DFT results

ScGeTe3 in R-3 / vdW-DF3-opt2 / formation energy from the elements: -0.64 eV/atom
TaAg3Se4 in #215 / HSE / computed direct band gap: 2.92 eV / computed band gap with SOC: 2.45 eV
GaMgLiP2 in #43, (100) surface plane / r²SCAN / E_vac − E_VBM: 5.03 eV
In2TeS4 in #87 / r2SCAN+rVV10 / mean atomic volume: 25.6 Å^3/atom
Pd20Te7 in #148 / r²SCAN / bulk modulus: 124 GPa
Ni7Co in #225, (110) surface plane / r²SCAN / work function Φ: 4.47 eV
Al4MgCaO8 in #11 / HSE / mean atomic volume: 8.9 Å^3/atom
BaSrSiO4 in P21/c / r²SCAN / bulk modulus: 86 GPa